Calculated properties

Within HSE06 hybrid DFT, a (100)-oriented surface of Li2BaGeO4 (I-42m) (13.4 Å thick film) is found to have an ionization energy of 6.85 eV.